Relaxed structures from a DFT study of Na on Al's site at the threading screw (c-type) dislocation in AlN (P63mc)

They can include metastable forms and reference structures, such as a clean host or a free molecule. Learned potentials proposed many of the starting structures, and made any amorphous part.

The defect in the dipole's cell (Al335N336Na, charge -2), relaxed in r2SCAN:
672
Lattice="17.0646 -18.8737 2.4891 20.2065 18.8737 -2.4891 0 0 9.9566" pbc="T T T"
N 26.65 11.681 -1.411
N 15.891 14.313 -1.375
N 17.393 11.663 -1.344
N 20.469 11.689 -1.205
N 23.561 11.692 -1.23
N 18.924 14.405 -1.094
Al 14.236 9.899 -1.036
N 22.018 14.401 -1.039
Al 26.674 9.877 -0.87
Al 15.804 7.229 -0.831
Al 17.358 9.886 -0.773
Al 15.811 12.553 -0.838
N 20.458 17.107 -0.776
Al 18.904 7.191 -0.652
Al 25.119 7.187 -0.75
Al 20.456 9.888 -0.656
Al 23.564 9.886 -0.689
Al 25.122 12.576 -0.668
Al 17.349 4.508 -0.561
Al 22.012 7.187 -0.625
Al 18.901 12.588 -0.625
Al 22.01 12.583 -0.568
Al 20.457 4.496 -0.473
Al 23.577 4.486 -0.531
Al 17.333 15.275 -0.503
Al 20.452 15.277 -0.375
Al 18.903 1.811 -0.237
Al 22.019 1.803 -0.235
N 34.375 1.816 -0.223
N 4.913 4.504 -0.1
N 31.189 1.865 0.024
Al 1.797 0.882 0.108
Al 4.897 0.881 0.102
N 7.978 4.612 0.1
Al 14.114 -0.918 0.199
Al 35.949 0.877 0.166
N 9.334 2.075 0.179
N 32.842 4.524 0.228
Al 26.543 -0.971 0.252
Al 7.94 0.928 0.259
Al 32.758 0.879 0.292
N 9.594 7.199 0.397
Al 15.767 -3.577 0.494
Al 25.077 -3.607 0.496
Al 6.452 3.595 0.488
N 11.148 9.876 0.529
N 11.069 -4.501 0.607
N 29.766 -4.536 0.611
N 11.158 4.503 0.588
Al 29.617 -1.528 0.69
Al 11.064 1.505 0.675
N 29.718 4.515 0.682
Al 12.666 -3.525 0.828
Al 7.977 6.348 0.807
N 12.71 7.202 0.753
Al 26.597 -6.362 0.868
Al 28.064 -3.807 0.898
Al 31.318 3.525 0.918
Al 9.447 3.774 0.886
N 28.191 7.195 0.881
N 14.264 9.894 0.864
N 12.872 1.965 1.039
N 26.638 9.877 1.03
N 7.984 -4.487 1.065
N 31.445 -1.95 1.105
N 26.607 4.505 1.108
N 14.281 4.556 1.093
N 15.819 7.21 1.07
N 25.081 7.192 1.147
N 17.376 9.886 1.126
N 15.846 12.566 1.053
Al 11.134 -6.286 1.186
N 9.566 -1.739 1.234
N 28.165 1.805 1.219
Al 11.119 6.309 1.163
N 18.906 7.178 1.248
N 20.459 9.891 1.245
N 23.547 9.895 1.211
N 25.1 12.594 1.234
Al 9.576 -8.993 1.325
Al 29.74 -6.298 1.25
N 17.345 4.474 1.339
Al 29.785 6.281 1.286
N 21.997 7.182 1.276
Al 12.676 9.007 1.304
N 18.925 12.603 1.274
N 22.011 12.599 1.331
N 4.91 -4.478 1.357
N 20.442 4.472 1.428
N 23.539 4.475 1.371
Al 14.232 11.707 1.443
N 17.378 15.318 1.387
Al 9.568 -3.62 1.521
N 6.435 -1.776 1.539
N 25.062 1.774 1.546
Al 28.225 8.978 1.471
N 20.471 15.3 1.522
Al 8.02 -6.303 1.559
Al 31.353 -3.693 1.588
N 15.766 1.751 1.577
Al 28.199 3.638 1.558
Al 12.704 3.687 1.557
Al 26.66 6.3 1.634
Al 14.238 6.351 1.569
Al 15.791 9.015 1.61
N 3.358 -1.771 1.683
N 34.396 -1.747 1.664
N 18.874 1.77 1.663
N 21.979 1.77 1.666
Al 25.107 8.982 1.719
Al 26.657 11.648 1.672
Al 17.353 11.686 1.738
Al 15.756 14.399 1.704
Al 17.336 6.301 1.807
Al 18.899 8.987 1.795
Al 22.004 8.987 1.833
Al 23.559 11.681 1.848
Al 6.472 -3.612 1.927
Al 15.772 3.611 1.911
Al 25.11 3.601 1.946
Al 20.447 6.291 1.907
Al 23.556 6.289 1.855
Al 20.451 11.688 1.872
N 17.292 -0.928 1.987
N 20.402 -0.924 1.971
N 23.483 -0.935 1.993
N 1.798 0.924 2.008
N 4.903 0.929 2.008
Al 18.885 14.391 1.98
Al 22.007 14.376 2.038
Al 3.36 -3.602 2.088
N 14.089 -0.974 2.119
N 26.476 -0.954 2.098
Al 29.375 0.833 2.124
N 7.948 0.941 2.124
N 35.941 0.929 2.06
Al 18.884 3.602 2.069
Al 21.997 3.597 2.079
Al 7.881 -0.885 2.236
Al 10.668 -0.711 2.211
Al 26.545 0.867 2.214
Al 14.135 0.951 2.186
N 32.712 0.994 2.195
N 18.869 -14.377 2.345
N 18.862 -3.612 2.255
N 21.97 -3.619 2.265
Al 4.893 -0.913 2.35
N 29.353 -0.868 2.291
Al 17.314 0.913 2.332
Al 23.531 0.903 2.337
Al 20.463 17.067 2.299
N 15.749 -14.371 2.443
N 20.421 -6.299 2.434
N 15.748 -3.616 2.39
N 25.077 -3.638 2.402
Al 32.742 -0.963 2.394
Al 1.795 -0.912 2.395
Al 35.938 -0.916 2.414
Al 20.429 0.91 2.358
N 10.975 1.005 2.438
N 6.472 3.62 2.394
N 17.316 -11.687 2.524
N 20.424 -11.682 2.49
N 18.871 -8.991 2.522
N 17.315 -6.298 2.493
N 23.532 -6.315 2.522
N 23.519 -11.652 2.605
N 15.768 -8.998 2.639
N 21.974 -8.985 2.55
N 14.207 -11.669 2.704
N 25.092 -9.006 2.726
N 14.209 -6.336 2.695
N 12.638 -3.679 2.733
Al 15.737 -1.765 2.727
Al 18.859 -1.781 2.659
Al 21.955 -1.786 2.668
Al 3.347 1.778 2.689
N 9.552 3.698 2.746
N 8.023 6.325 2.708
N 26.635 -6.342 2.766
N 28.171 -3.706 2.752
Al 25.014 -1.8 2.779
Al 34.364 1.742 2.827
Al 6.432 1.785 2.784
N 31.291 3.681 2.823
Al 17.313 -15.3 2.893
Al 20.418 -15.299 2.867
N 12.646 -8.988 2.893
Al 20.422 -4.481 2.906
Al 18.873 -12.602 3.043
N 11.082 -11.671 3.003
Al 17.324 -4.478 2.966
Al 23.523 -4.493 2.983
Al 28.05 -1.837 3.019
Al 4.904 4.483 2.975
Al 14.208 -15.309 3.067
Al 15.773 -12.602 3.148
Al 21.967 -12.59 3.085
Al 20.424 -9.891 3.11
Al 18.878 -7.186 3.071
Al 21.971 -7.181 3.092
N 11.088 -6.301 3.087
N 29.76 -6.319 3.146
Al 9.492 1.855 3.052
N 11.16 6.281 3.064
Al 17.332 -9.901 3.151
Al 23.511 -9.873 3.22
N 9.538 -8.987 3.224
Al 15.79 -7.205 3.198
Al 14.242 -4.537 3.179
Al 7.975 4.525 3.231
N 29.738 6.3 3.188
N 12.713 8.978 3.205
Al 14.232 -9.891 3.335
Al 25.066 -7.202 3.265
Al 26.61 -4.525 3.256
Al 12.725 -1.956 3.318
Al 32.894 4.526 3.268
N 14.271 11.688 3.344
Al 12.675 -12.586 3.391
N 9.429 -3.725 3.39
N 31.355 -3.731 3.397
Al 31.397 1.937 3.406
N 28.07 3.725 3.437
N 28.195 8.989 3.371
Al 26.631 -9.878 3.466
Al 12.682 -7.203 3.484
N 7.962 -6.33 3.46
N 12.672 3.529 3.455
N 14.251 6.277 3.463
N 26.609 6.331 3.536
Al 9.566 7.199 3.469
N 15.812 8.983 3.508
Al 11.126 -9.898 3.631
Al 28.182 -7.192 3.566
N 25.085 8.995 3.62
Al 11.129 9.902 3.609
N 17.38 11.683 3.634
N 26.642 11.669 3.573
N 15.856 14.406 3.608
Al 11.104 -4.515 3.673
Al 29.758 -4.493 3.709
Al 11.075 4.505 3.685
Al 29.751 4.491 3.747
N 17.349 6.272 3.706
N 18.911 8.975 3.694
N 22.002 8.983 3.735
N 23.557 11.697 3.748
Al 9.57 -7.211 3.845
N 6.437 -3.577 3.836
N 10.965 -1.369 3.804
N 29.627 1.374 3.813
N 15.786 3.566 3.802
N 20.446 6.273 3.807
N 23.535 6.279 3.757
Al 12.666 7.203 3.841
N 20.467 11.689 3.773
N 25.067 3.579 3.856
Al 14.23 9.908 3.94
N 18.934 14.397 3.883
N 22.025 14.401 3.94
N 3.352 -3.575 3.987
N 18.884 3.575 3.967
N 21.979 3.573 3.979
Al 28.22 7.194 3.951
N 7.909 -0.868 4.082
N 14.126 0.869 4.101
N 26.536 0.863 4.07
Al 14.201 4.497 4.147
Al 15.778 7.203 4.145
Al 26.666 9.872 4.113
Al 15.796 12.602 4.105
Al 7.972 -4.597 4.181
Al 9.29 -2.057 4.213
N 4.892 -0.878 4.248
N 32.967 -0.712 4.241
N 17.305 0.879 4.225
N 23.507 0.875 4.238
Al 27.945 2.019 4.221
Al 26.613 4.579 4.228
Al 25.093 7.213 4.232
Al 17.343 9.893 4.2
N 20.505 17.104 4.201
Na 30.641 -1.515 4.297
N 1.818 -0.878 4.292
N 36.011 -0.869 4.3
N 20.419 0.881 4.258
Al 12.466 1.775 4.261
Al 18.888 7.192 4.323
Al 20.449 9.889 4.322
Al 23.555 9.894 4.291
Al 25.121 12.579 4.311
Al 4.906 -4.506 4.435
Al 17.316 4.5 4.414
Al 23.542 4.498 4.45
Al 21.997 7.193 4.354
Al 18.901 12.586 4.352
Al 22.009 12.585 4.411
Al 20.435 4.498 4.505
Al 17.363 15.284 4.459
N 15.801 -1.822 4.622
N 18.882 -1.811 4.558
N 21.982 -1.815 4.569
N 3.386 1.809 4.589
Al 15.709 1.808 4.597
Al 20.464 15.275 4.599
Al 6.437 -1.81 4.677
N 25.091 -1.822 4.68
Al 34.374 -1.764 4.701
N 6.521 1.807 4.685
Al 18.862 1.81 4.733
Al 21.978 1.806 4.747
Al 25.072 1.799 4.669
N 34.47 1.865 4.72
N 17.313 -15.263 4.792
N 20.426 -15.264 4.767
N 20.432 -4.502 4.807
Al 3.356 -1.81 4.768
N 18.877 -12.581 4.942
N 17.327 -4.507 4.865
N 23.548 -4.512 4.885
N 28.213 -1.878 4.874
N 9.701 1.855 4.91
N 4.939 4.496 4.878
N 14.194 -15.261 4.958
N 15.762 -12.576 5.047
N 21.984 -12.574 4.986
N 20.432 -9.887 5.011
N 18.88 -7.197 4.971
N 21.987 -7.193 4.993
N 17.328 -9.898 5.051
N 23.538 -9.88 5.119
N 15.787 -7.227 5.097
N 14.266 -4.614 5.075
N 26.667 -4.535 5.144
Al 17.345 -0.879 5.06
Al 20.435 -0.883 5.05
Al 23.538 -0.884 5.082
Al 1.821 0.882 5.084
Al 4.936 0.879 5.091
Al 35.995 0.884 5.126
N 8.057 4.512 5.121
Al 17.297 -17.099 5.201
N 14.212 -9.877 5.233
N 25.101 -7.212 5.162
N 12.915 -2.075 5.151
Al 14.306 -0.923 5.226
Al 26.707 -0.937 5.183
Al 8.13 0.922 5.188
N 31.562 2.06 5.243
N 32.914 4.62 5.165
N 12.655 -12.536 5.282
Al 18.887 -3.578 5.334
Al 21.99 -3.583 5.342
Al 32.977 0.881 5.305
Al 18.869 -14.401 5.422
N 26.667 -9.89 5.365
N 12.651 -7.205 5.386
N 9.609 7.19 5.366
Al 15.764 -14.405 5.52
N 11.094 -9.887 5.532
N 28.235 -7.199 5.464
Al 20.434 -6.278 5.513
Al 15.792 -3.594 5.456
Al 25.098 -3.588 5.487
Al 6.478 3.579 5.482
N 11.155 9.875 5.507
Al 17.33 -11.702 5.601
Al 20.424 -11.691 5.568
Al 18.883 -8.988 5.6
Al 21.975 -8.978 5.631
Al 17.34 -6.286 5.567
Al 23.536 -6.282 5.605
N 11.093 -4.504 5.572
N 29.827 -4.461 5.623
N 11.179 4.502 5.579
N 29.735 4.503 5.65
Al 23.512 -11.672 5.693
Al 15.797 -9.004 5.719
N 9.542 -7.201 5.745
Al 11.188 -1.495 5.653
Al 29.829 1.48 5.702
N 12.706 7.191 5.738
Al 14.236 -11.679 5.777
Al 25.081 -8.987 5.805
Al 14.269 -6.349 5.789
Al 26.641 -6.293 5.838
Al 28.206 -3.517 5.799
Al 9.581 3.531 5.806
Al 8.018 6.294 5.778
N 14.264 9.883 5.84
Al 12.801 -3.77 5.863
Al 31.449 3.754 5.944
N 28.19 7.207 5.852
Al 12.681 -8.999 5.971
N 9.382 -1.962 6.024
N 28.006 1.946 6.042
N 14.269 4.489 6.029
N 15.813 7.19 6.041
N 26.648 9.899 6.012
N 15.856 12.537 6.004
Al 11.126 -11.688 6.089
N 7.973 -4.553 6.085
N 26.607 4.55 6.131
N 25.081 7.21 6.132
N 17.376 9.872 6.098
Al 11.133 -6.304 6.151
Al 29.751 -6.24 6.219
N 12.686 1.744 6.198
Al 11.117 6.29 6.153
N 18.906 7.176 6.224
N 20.461 9.89 6.224
N 23.549 9.903 6.191
N 25.111 12.606 6.21
Al 9.577 -8.997 6.301
N 4.912 -4.472 6.335
N 17.345 4.478 6.317
Al 29.781 6.292 6.252
N 21.999 7.183 6.256
Al 12.679 8.996 6.282
N 18.927 12.596 6.254
N 22.015 12.602 6.31
N 20.446 4.472 6.406
N 23.541 4.473 6.35
Al 28.231 8.99 6.449
Al 14.242 11.686 6.417
N 17.397 15.307 6.365
Al 9.549 -3.68 6.545
Al 31.362 -3.512 6.54
N 15.814 1.779 6.501
Al 12.683 3.626 6.487
Al 14.233 6.308 6.522
N 20.481 15.302 6.498
Al 8.015 -6.344 6.562
N 34.525 -1.761 6.609
N 6.49 -1.748 6.573
N 31.509 -1.654 6.564
N 25.103 1.745 6.569
N 18.892 1.772 6.635
N 21.995 1.767 6.649
Al 28.19 3.662 6.586
Al 26.66 6.333 6.633
Al 15.789 8.998 6.582
N 3.386 -1.768 6.669
Al 25.112 8.999 6.702
Al 17.362 11.662 6.714
Al 26.68 11.682 6.65
Al 15.851 14.291 6.705
Al 17.337 6.3 6.785
Al 23.56 6.29 6.834
Al 18.902 8.982 6.772
Al 22.008 8.988 6.812
Al 23.568 11.689 6.826
Al 6.48 -3.606 6.906
Al 15.779 3.615 6.888
Al 25.117 3.595 6.924
Al 20.45 6.29 6.885
Al 20.458 11.685 6.851
N 17.34 -0.927 6.965
N 20.437 -0.923 6.95
N 23.547 -0.933 6.976
N 1.833 0.926 6.986
N 4.951 0.93 6.986
N 36.006 0.937 7.036
Al 18.89 3.604 7.043
Al 18.907 14.381 6.963
Al 22.019 14.379 7.017
N 17.342 -17.055 7.099
Al 3.368 -3.6 7.07
N 26.736 -0.98 7.105
N 14.301 -0.936 7.09
N 8.156 0.976 7.109
Al 22.004 3.596 7.06
N 18.88 -3.611 7.234
N 21.989 -3.618 7.241
Al 8.118 -0.946 7.178
Al 11.57 0.731 7.176
Al 14.362 0.891 7.199
Al 26.735 0.923 7.182
N 32.956 0.975 7.197
N 18.886 -14.375 7.323
Al 4.938 -0.91 7.332
Al 33.046 -0.871 7.308
Al 17.353 0.915 7.306
Al 20.448 0.91 7.338
Al 23.563 0.904 7.324
Al 20.476 17.067 7.283
N 15.778 -14.352 7.419
N 20.432 -6.3 7.413
N 15.772 -3.618 7.362
N 25.105 -3.631 7.383
N 11.281 -0.987 7.408
Al 1.83 -0.91 7.375
Al 36.018 -0.909 7.38
Al 30.336 -0.608 7.354
N 6.495 3.615 7.378
N 17.329 -11.679 7.501
N 20.437 -11.685 7.469
N 18.88 -8.99 7.5
N 21.986 -8.992 7.53
N 17.326 -6.3 7.468
N 23.544 -6.309 7.504
N 29.887 1.094 7.528
N 23.545 -11.682 7.589
N 15.777 -8.987 7.618
Al 18.891 -1.781 7.641
Al 21.993 -1.786 7.643
N 14.228 -11.638 7.676
N 25.1 -9.011 7.701
N 14.225 -6.322 7.689
N 26.653 -6.349 7.727
N 12.695 -3.692 7.722
N 28.226 -3.691 7.71
Al 15.811 -1.782 7.748
Al 25.116 -1.779 7.716
Al 3.378 1.78 7.664
Al 6.506 1.767 7.72
N 9.609 3.681 7.712
N 8.035 6.332 7.67
Al 20.435 -15.299 7.844
Al 34.463 1.796 7.833
N 31.353 3.729 7.808
Al 17.331 -15.296 7.87
N 12.649 -8.978 7.872
Al 17.34 -4.483 7.941
Al 20.437 -4.48 7.885
Al 14.239 -15.278 8.026
Al 18.883 -12.6 8.021
N 11.092 -11.66 7.991
Al 18.886 -7.186 8.049
Al 23.54 -4.483 7.965
Al 12.755 -1.845 8.022
Al 4.917 4.476 7.957
Al 15.787 -12.587 8.122
Al 21.98 -12.598 8.066
Al 17.339 -9.896 8.13
Al 20.431 -9.893 8.089
Al 21.981 -7.184 8.07
N 11.092 -6.275 8.053
N 29.782 -6.315 8.119
Al 31.423 1.887 8.119
N 11.164 6.299 8.055
Al 23.525 -9.89 8.196
N 9.542 -8.968 8.202
Al 15.802 -7.198 8.185
Al 25.079 -7.204 8.234
Al 14.271 -4.52 8.206
Al 26.634 -4.535 8.186
Al 8.003 4.537 8.16
N 29.744 6.292 8.151
N 12.716 8.983 8.183
Al 14.243 -9.871 8.314
Al 28.151 -1.962 8.288
Al 9.518 1.96 8.302
Al 32.93 4.532 8.295
N 28.199 8.982 8.349
N 14.277 11.672 8.32
Al 12.712 -12.531 8.377
Al 26.637 -9.888 8.44
N 31.444 -3.741 8.434
N 9.58 -3.521 8.443
N 12.824 3.727 8.357
N 14.293 6.33 8.423
Al 12.685 -7.191 8.457
Al 28.193 -7.193 8.538
N 8.002 -6.271 8.457
N 28.221 3.546 8.48
N 26.649 6.281 8.527
Al 9.566 7.197 8.452
N 15.827 8.993 8.484
Al 11.128 -9.883 8.612
Al 11.146 4.516 8.644
N 25.099 8.982 8.599
Al 11.124 9.885 8.587
Al 11.176 -4.496 8.67
Al 29.778 -4.514 8.678
Al 29.82 4.498 8.744
N 17.364 6.278 8.687
N 23.551 6.269 8.733
N 18.922 8.971 8.673
N 22.009 8.979 8.712
Al 9.587 -7.191 8.835
N 6.466 -3.562 8.797
N 11.283 1.378 8.779
N 15.819 3.578 8.798
N 25.103 3.561 8.816
N 20.459 6.27 8.785
Al 12.683 7.213 8.809
N 29.856 -1.333 8.852
N 18.907 3.574 8.943
Al 28.235 7.185 8.939
N 3.369 -3.572 8.968
N 14.341 0.872 9.046
N 22.003 3.571 8.959
Al 8.051 -4.489 9.139
N 8.125 -0.865 9.094
N 26.751 0.861 9.092
Al 14.282 4.601 9.146
Al 31.571 -2.03 9.219
N 4.944 -0.876 9.225
N 32.988 -0.837 9.171
N 17.363 0.88 9.206
N 20.451 0.88 9.236
N 23.566 0.874 9.217
Al 28.435 1.759 9.232
Al 12.959 2.06 9.183
Al 26.691 4.483 9.181
Al 9.784 -1.769 9.257
N 1.831 -0.879 9.273
N 36.013 -0.872 9.281
Al 4.934 -4.494 9.411
N 18.854 -1.809 9.54
N 21.957 -1.817 9.54
Al 6.54 -1.803 9.592
N 15.722 -1.806 9.649
N 25.023 -1.844 9.603
N 3.354 1.81 9.563
N 6.442 1.823 9.615
Al 15.815 1.814 9.637
Al 25.181 1.79 9.601
N 20.442 -15.263 9.744
Al 3.386 -1.807 9.739
Al 34.443 -1.799 9.73
N 17.332 -15.257 9.772
N 17.301 -4.498 9.843
N 20.417 -4.501 9.785
N 14.226 -15.234 9.933
N 18.88 -12.576 9.921
N 23.525 -4.519 9.864
N 12.543 -1.854 9.88
N 15.771 -12.562 10.024
N 21.988 -12.581 9.966
N 17.322 -9.884 10.03
N 20.428 -9.887 9.989
N 18.869 -7.191 9.95
N 21.976 -7.197 9.969
Al 17.307 -0.877 10.049
Al 20.418 -0.884 10.027
Al 23.507 -0.891 10.048
N 23.53 -9.891 10.093
N 15.763 -7.194 10.082
N 25.072 -7.247 10.133
N 26.58 -4.654 10.08
N 14.186 -4.513 10.097
N 27.886 -2.152 10.1
Al 17.337 -17.091 10.182
N 14.211 -9.867 10.213
N 12.672 -12.533 10.276
N 26.661 -9.897 10.343
Al 18.871 -3.577 10.312
Al 21.974 -3.583 10.32
Al 18.882 -14.396 10.4
N 12.637 -7.193 10.355
N 28.218 -7.224 10.442
Al 15.787 -14.385 10.497
Al 20.427 -11.691 10.546
N 11.094 -9.881 10.509
Al 20.425 -6.277 10.491
Al 17.335 -11.691 10.581
Al 18.88 -8.983 10.579
Al 21.972 -8.98 10.606
Al 17.329 -6.277 10.55
Al 23.525 -6.291 10.578
Al 23.515 -11.678 10.663
Al 15.788 -8.984 10.699
N 9.545 -7.192 10.732
Al 14.246 -11.668 10.764
Al 25.068 -9.008 10.782
Al 14.229 -6.293 10.761
Al 12.679 -8.986 10.95
Al 11.13 -11.683 11.061
N 17.306 -17.063 12.084
